{"compound": "TiCrSiC₃", "space_group": "P3m1, no. 156", "method": "RPA@PBEsol", "remark": "doubtful: it includes the strain energy of another functional's geometry", "ΔHf [eV per atom]": 0.13}
{"compound": "Bi₃O₄Br", "space_group": "P4/mmm, no. 123", "method": "HSE06 hybrid DFT", "me* [m0]": 0.28}
{"compound": "HgZn₅SSe₅", "space_group": "R3, no. 146", "method": "HSE06 hybrid DFT", "calculated band gap Eg [eV]": 1.91}
{"compound": "Ni₅Co₄Fe₃", "space_group": "P4/mmm, no. 123", "method": "MACE-MPA-0 (machine-learned potential)", "ΔHf [eV per atom]": -0.04}
{"compound": "Au₆MnHf", "space_group": "C2/m, no. 12", "system": "uniaxially strained by +1.2% along [010]", "method": "HSE06 hybrid DFT", "magnetization M [μB/atom]": 0.58}
{"compound": "AgC₆F₅", "space_group": "Cmcm, no. 63", "system": "under +1.12% shear between [001] and [100]", "method": "rev-vdW-DF2", "remark": "doubtful: the k-points may have missed a band edge, or a crossing of bands", "calculated smallest direct gap [eV]": 3.331}
{"compound": "HfCdCu₂Se₄", "space_group": "Aem2, no. 39", "method": "r2SCAN meta-GGA", "hole effective mass (harmonic mean over directions) [m0]": 0.283, "total-energy difference E − E(ordered I4̄2m) [meV per atom]": 75.52}
{"compound": "AlAgSiS₄", "space_group": "I4̄, no. 82", "method": "PET-OMAD-S (machine-learned potential)", "C44 [GPa]": 26.52, "Hill-averaged Poisson ratio": 0.341, "polycrystalline P-wave velocity [km s⁻¹]": 4.510, "vt (polycrystal) [km s⁻¹]": 2.216, "Debye temperature from elastic wave velocities [K]": 267.2}